Computed values

wurtzite AlN in No. 186, Sr incorporated on the Al sublattice (Sr_Al), net magnetization 2 μB (q = +1), 1 μB (q = 0) by r2SCAN + one-dimensional multiphonon theory with HSE06 coupling (remark: such values missed their lab check badly, and real capture can be far faster) -> σp(T = 300 K) for direct multiphonon capture of a hole at a defect of charge 0 6.1e-15 cm²
monoclinic HfO2, N–N complex (N_O–N_O), 4-fold Hf-coordinated O site (mean distance 2.20 Å) and 4-fold Hf-coordinated O site (mean distance 2.20 Å), total magnetic moment 0 μB for q = 0 and 1 μB for q = -1, metastable configuration for q = 0 by DD-r2SCAN + one-dimensional multiphonon theory with HSE06 coupling (remark: one charge is never the lowest (negative U); a lower electronic state was found; the carrier changes its orbital on the way; from an extrapolated curve; other routes probably dominate; such values missed their lab check badly, and real capture can be far faster) -> direct multiphonon electron capture cross-section at 300 K, charge state 0 5.9e-19 cm²
α-Al2O3, Mg–vacancy complex (Mg_Al–V_O), net magnetization 1 μB (q = 0), 0 μB (q = -1) by HISS + one-dimensional multiphonon theory with HSE06 coupling (remark: such values missed their lab check badly, and real capture can be far faster) -> direct multiphonon electron capture cross-section at 300 K, charge state 0 9.2e-21 cm²
beta-Si3N4 in P63/m, P on Si's site next to interstitial O, net spin 0 μB at charge +1 and 1 μB at charge 0, in a metastable form at charge 0 by HSE06 + one-dimensional multiphonon theory (remark: the pair isn't bound at some charges; the carrier changes its orbital on the way; from an extrapolated curve; near or past the s-wave limit, so it only shows fast capture; such values missed their lab check badly, and real capture can be far faster) -> direct multiphonon electron capture cross-section at 300 K, charge state +1 6.5e-13 cm², direct multiphonon electron capture cross-section at 150 K, charge state +1 1.3e-12 cm², direct multiphonon electron capture cross-section at 450 K, charge state +1 4.2e-13 cm², electron capture coefficient Cn at 300 K by direct multiphonon capture, initial charge state +1 8.9e-06 cm³/s, activation energy of the electron capture cross-section near 300 K, charge state +1 -0.03 eV